DFT (PBEsol) run on Pt diffusion in bulk Cu (remark: the same calculation in r2SCAN missed its lab check) finished: Q (formation + migration) = 2.43 eV
DFT (r2SCAN) run on Al diffusion along the Σ17 (530)[001] symmetric tilt grain boundary in bcc Mo (remark: this method missed its lab check) finished: activation energy for diffusion along [001] (including any defect formation energy) = 2.51 eV, activation energy for diffusion along [35̄0] (including any defect formation energy) = 2.89 eV
DFT (r2SCAN) run on migration of Ge atoms through the bulk iridium lattice (remark: this method missed its lab check) finished: Q (formation + migration) = 3.50 eV
RPBE run on boundary diffusion of F in hcp Ru along the (112̄2)[11̄00] symmetric tilt boundary (remark: the same calculation in r2SCAN missed its lab check) finished: activation energy for diffusion along [11̄00] (including any defect formation energy) = 2.45 eV, activation energy for diffusion along [112̄3̄] (including any defect formation energy) = 1.75 eV, activation energy in the easiest direction minus the bulk value = -0.20 eV, Q_gb − Q_v + E_seg (minimum over directions, E_seg < 0 for segregation) = -1.12 eV
RPBE run on grain boundary diffusion of Ir along the Σ5 (310)[001] symmetric tilt grain boundary in fcc Rh (remark: the same calculation in r2SCAN missed its lab check) finished: activation energy for diffusion along [001] (including any defect formation energy) = 1.36 eV